Within TASK, an O vacancy with added NH near the interface of SiO2 on the polar faces of 4H-SiC (model 3) (0.8 Å into the amorphous SiO2 from interface 1, the Si face, (0001), of 4H-SiC against SiO2) (remark: one site in one model; a metastable level in HSE06; the passivant doesn't stay bonded at the defect; its rebonding leaves an atom further out short of a bond; the same calculation in HSE06 missed its lab check) is found to have a transition level above valence band of 4H-SiC (-1/-2) of 2.66 eV.